Computed values

r²SCAN+rVV10 predicts that a free-standing (110) slab of tetragonal (P42/nmc) HfO₂ with 2 cation layers (indexed with a = 3.6 Å, b = 3.6 Å, c = 5.2 Å, coverage of 2 H₂O per 26 Å² on each surface) (remark: the same calculation in HSE06 missed its lab check; sensitive to the arrangement of H; the k-mesh can miss a band edge) has an ionization energy from the bulk VBM averaged over both surfaces of 5.79 eV. PBEsol ΔSCF on r²SCAN geometries gives a Cuᵢ center in zinc-blende gallium arsenide (charge +1, atom: As with 1 Cu at 2.50 Å and 4 Ga at 2.50 Å, 2.5 Å from the defect) (remark: such values missed their lab check; one k-point can split like atoms by about 0.3 eV) an As 3d binding energy shift with respect to the pristine bulk of 0.30 eV. B3LYP-D4/C-PCM gives GeHF₂-GeH₃ in water (reactant, before attack at the bond written as a dash) an internuclear distance of the scissile Ge–Ge bond to the leaving group of 2.443 angstrom. scalar-relativistic r²SCAN predicts that a free pair of neutral chromium and tungsten atoms (lowest-lying state found, rV(r)/(Z_1Z_2) in atomic units) (remark: not checked against measurements) has a Coulomb screening function at an internuclear distance of 0.3 Å of 0.115, a Coulomb screening function at an internuclear distance of 0.35 Å of 0.0895, a Coulomb screening function at an internuclear distance of 0.4 Å of 0.0695, a Coulomb screening function at an internuclear distance of 0.45 Å of 0.0544, a Coulomb screening function at an internuclear distance of 0.5 Å of 0.0432 and a Coulomb screening function at an internuclear distance of 0.6 Å of 0.0280. transition-state theory on optB88-vdW//r²SCAN+rVV10 predicts that bis(cyclopentadienyl)ruthenium adsorbed on a full inhibitor layer of acetic acid (bound by AcOH + NH2* → C2H3O2* + NH3; 4.3 per nm²), less one molecule per cell, on non-crystalline Si₃N₄ with 4.3 surface NH₂ and 4.3 surface NH per square nanometer (A = 1.16 nm², P = 10 Pa) (remark: not checked against measurements; one patch of a glass that a learned potential made; the slab has a lower form; with estimated vibrations) has a log10 of the equilibrium site occupancy (fraction of sites) by the intact molecule at 250 °C, neglecting reactions of -3.9. binary-encounter-Bethe (BEB) theory on Hartree-Fock orbitals with an ωB97M-V threshold gives gaseous GaCl2(NEt2) (name: dichloro(diethylamido)gallium) (remark: not checked against measurements) a 10 eV total electron ionisation (EI) cross-section of 0.218 Å², a 12 eV total electron ionisation (EI) cross-section of 0.527 Å², a 15 eV total electron ionisation (EI) cross-section of 2.20 Å², a 20 eV total electron ionisation (EI) cross-section of 6.87 Å², a 30 eV total electron ionisation (EI) cross-section of 13.7 Å² and a 50 eV total electron ionisation (EI) cross-section of 19.6 Å². HSE06 predicts that F on O's site next to a vacancy of Zn in wurtzite ZnO (P63mc) (in its lowest form at each charge) (remark: not checked against measurements) has a Fermi level above E_V at which the stable charge state changes between +1 and 0, for a hydrostatic volume change of -1.5% of 0.359 eV, a Fermi level above E_V at which the stable charge state changes between +1 and 0, for a hydrostatic volume change of +1.5% of 0.448 eV, a defect level E(+1/0) − E_v, (001) biaxial strain of -2% of 0.295 eV, a defect level E(+1/0) − E_v, (001) biaxial strain of +2% of 0.499 eV, a thermodynamic transition level (+1/0) relative to the valence band maximum, uniaxial stress along [100] giving -1% strain, energetically preferred orientation of 0.367 eV and a thermodynamic transition level (+1/0) relative to the valence band maximum, uniaxial stress along [100] giving +1% strain, energetically preferred orientation of 0.398 eV. r²SCAN with semicore states gives an In atom (bonded to 5 O at 2.03 to 2.43 Å) in non-crystalline In-Zn oxide of metal composition In:Zn = 5:1 (quenched sample no. 1, free of defects) (remark: such values missed their lab check, which had only other elements; a learned potential made the glass) a ¹¹⁵In NMR quadrupolar coupling parameter C_Q of 253 MHz. r²SCAN predicts that Ag migration by the interstitial mechanism in hexagonal La2O3 (P-3m1) (path: the lowest for long-range travel within one plane, charge +1) (remark: not checked against measurements) has a migration barrier at a hydrostatic volumetric strain of -1.5% of 1.039 eV, a migration barrier at a hydrostatic volumetric strain of +1.5% of 0.678 eV, a migration barrier E_m (ε_biaxial = -2%, (001) plane) of 0.652 eV, a migration barrier E_m (ε_biaxial = +2%, (001) plane) of 0.964 eV, a migration energy at -1% strain under uniaxial stress along [100], most favorable orientation of 0.760 eV and a migration energy at +1% strain under uniaxial stress along [100], most favorable orientation of 0.817 eV. r²SCAN+rVV10 predicts that Pca2₁ HfO₂ with Y on 12.5% and Nb on 12.5% of the cation sites (unstressed, disorder represented by a single Hf₂₄Y₄Nb₄O₆₄ quasirandom cell) has an ECN(Y) of 6.7, a mean Y bond length of 2.254 angstrom, an ECN(Hf) of 6.7, a mean Hf bond length of 2.132 angstrom, an ECN(Nb) of 6.3 and a mean Nb bond length of 2.037 angstrom. rev-vdW-DF2//r²SCAN+rVV10 gives the reaction RuO4 → RuO3* + O* at a full inhibitor layer of benzenethiol (bound by PhSH → C6H5S* + ½ H2; 5.4 per nm²), less one molecule per cell, on bare (111) face of copper (supercell area of 1.48 nm²) (remark: not checked against measurements; the inhibitors move aside, over an unknown barrier) a reaction energy from the separated reactants to the adsorbed products of -1.41 eV. r²SCAN ΔSCF on r²SCAN+rVV10 geometries predicts that a surface O atom (bonded to H, and to C of the adsorbate; accepting an H bond from O, donating an H bond to O; 1.3 Å above the adsorbate-free surface's top heavy atom) beside reacted butanal (turned into C4H9O2 (with OH from the slab, on Si)) on α-cristobalite SiO₂(101) surface with 4.9 single silanol groups per nm² (0.61 nm⁻² coverage) (remark: its lab check passed, but had no case like this; other products may be lower) has a BE(O 1s) relative to E_vac of the surface prior to adsorption (single-line experimental calibration) of 538.49 eV, an E_B(O 1s) − E_B(substrate O 1s) of 0.52 eV, an initial-state term of ΔE_B(O 1s) relative to the substrate line of 0.15 eV and a final-state contribution to the O 1s core-level shift relative to the substrate peak of 0.37 eV. PBEsol on r²SCAN geometries predicts that Hf diffusion via vacancies in nickel monoaluminide (NiAl) (Pm3̄m, No. 221) (occupying the Al lattice site, associated with a missing Al atom) (remark: the same calculation in r2SCAN missed its lab check; an upper bound) has a diffusion activation energy at constant vacancy concentration of 1.71 eV. r²SCAN gives O-site N in amorphous In-Zn mixed oxide ([In]:[Zn] = 1:3) (q = 0, d(N–Zn) = 1.91, 1.94 Å, d(N–In) = 2.17 Å) (remark: a learned potential made the glass) a QTAIM charge of that N atom of -1.12 e. r²SCAN+rVV10//rev-vdW-DF2 gives Si-terminated Mo₃Si(110) slab with adsorbed cyclo[CH(SiI₃)CHCHCHCH] (remark: the same calculation in rev-vdW-DF2 missed its lab check on binding energies) a Gibbs adsorption energy within the harmonic approximation at 200 °C and 10 Pa of -0.84 eV, a Gibbs adsorption energy within the harmonic approximation at 300 °C and 10 Pa of -0.55 eV and a Gibbs adsorption energy within the harmonic approximation at 400 °C and 10 Pa of -0.26 eV. RPBE//rev-vdW-DF2 gives the (103) surface of vanadium trialuminide (VAl₃) (I4/mmm, No. 139) (outer planes as cut: Al/Al/V/Al at depths of 0.0/0.6/1.1/1.7 Å, axes: 3.8 × 3.8 × 8.3 Å) (remark: not checked against measurements) a surface formation energy (at mid-range chemical potentials) of 1.8 J m-2. HSE06 on r²SCAN geometries gives an O atom (bonded to 2 In and 1 Ga; 2.88 Å from the defect) at an O vacancy holding one H (charge +1; as H on metal; the missing O was bonded to 1 In and 3 Zn; nearest metals Zn at 1.8 Å, Zn at 2.0 Å, In at 2.2 Å, Zn at 2.6 Å and Ga at 3.3 Å) in amorphous InGaZnO4 (remark: such values missed their lab check; a learned potential made the glass) a NQCC C_Q for ¹⁷O of 5.11 MHz. optB88-vdW//r²SCAN+rVV10 predicts that the reaction Hf(NMe2)4 → C8H23HfN4* + H* (by C-H scission; Hf(NMe2)4 = tetrakis(dimethylamido)hafnium) at a full inhibitor layer of (dimethylamino)trimethylsilane (bound by SiMe3(NMe2) → SiC5H14N* + ½ H2; 2.0 per nm²), less one molecule per cell, on bare (110) face of tungsten (supercell area of 1.48 nm²) (remark: not checked against measurements; an unconfirmed saddle) has a transition-state energy relative to the separated reactants of -1.52 eV, a ΔE‡ (from the adsorbed state) of 0.34 eV and a transition-state destabilization by the inhibitor (positive if raised), inhibited minus uninhibited surface at their respective best sites of 1.40 eV. r²SCAN predicts that titanium nitride (TiN) (Fm3̄m, No. 225) (under uniaxial compression along [100], all other stress components relaxed) has a smallest eigenvalue ρv² of the acoustic tensor under 12% compressive strain of 82.9 GPa. r²SCAN ΔSCF on r²SCAN+rVV10 geometries predicts that a C atom (in CH3O; bonded to 3 H and O) of reacted MeOH (split into CH3O (on Al) and H (on N)) on bare (101̄0) face of AlN (1.08 nm⁻² coverage) (remark: its lab check passed, but had no case like this; other products may be lower) has a BE(C 1s) relative to E_vac of the surface prior to adsorption (single-line experimental calibration) of 290.41 eV. ωB97X-D3(BJ) predicts that gaseous Mo(NH2)3⁻ (triplet, anion of: triamidomolybdenum) has a zero-point energy E_ZP of 1.970 eV. r²SCAN+rVV10 on rescaled rev-vdW-DF2 geometries gives Zn_Al in CuAl₂(001) (θ phase, Al termination, depth 4.7 Å) (remark: the same calculation in rev-vdW-DF2 missed its lab check on pure metals) a ΔE_sub (Zn from Zn(s), Al to Al(s)) of 0.29 eV. r²SCAN+rVV10 predicts that the ligand transfer F* + BBr3 → Br* + BFBr2, which hands Br to a top Al atom (originally bonded to 5 F) on α-AlF₃(011̄2) (CN = 5 site) (cell area 1.92 nm²) (remark: the ligand ends on another atom) has a zero-point energy correction to the reaction energy, from separated reactants to separated products of 0.01 eV. optB88-vdW//rev-vdW-DF2 gives Ir(MeCp) adsorbed on Ir(111) precovered with 5.0 O per nm² (A = 1.61 nm²) (remark: the same calculation in rev-vdW-DF2 missed its lab check on clean surfaces) a formation energy referenced to solid Ir and gas-phase CH₄ and H₂ of 5.27 eV.